Calculations on CoNbF6 (cobalt niobium fluoride) (I4/mmm, #139) with r²SCAN+U yield an atomic volume of 13.5 Å^3/atom.
Calculations on Cu3CoFe8O16 (copper cobalt iron oxide) (Pmna, #53) with r2SCAN yield an atomic volume of 10.5 Å^3/atom.
With r2SCAN, we obtain for Sr2RhSe3F (Pca21, #29) an atomic volume of 23.6 Å^3/atom.
With r2SCAN, we obtain for intermetallic SrGa2Sn3 (Pnma, #62) an atomic volume of 28.0 Å^3/atom.
With r2SCAN, we obtain for KAl2SbO6 (Cmcm, #63) an atomic volume of 14.3 Å^3/atom.
Calculations on LiZr2S3 (lithium zirconium sulfide) (P6322, #182) (ISPIN = 1) with r2SCAN yield an atomic volume of 17.7 Å^3/atom.
Calculations on Ag2InSbO6 (P1) with r²SCAN+rVV10 yield an atomic volume of 13.2 Å^3/atom.
With r²SCAN+rVV10, we obtain for ZrSe4 (P4/mcc) an atomic volume of 24.5 Å^3/atom.